DFT results

WNb2S4Se2 (P3m1) by r2SCAN+D3(BJ) => atomic volume 20 Å3/atom